Task: estimate the HSE06 result for CrTlF<sub>6</sub> (space group R-3, #148) ((0001) in-plane biaxial strain of -0.75%).
Answer: calculated E<sub>g</sub> 3.26 eV

Task: estimate the PBEsol+SOC result for Y3Fe2Au (space group P4/mmm).
Answer: calculated E<sub>g</sub> 0.00 eV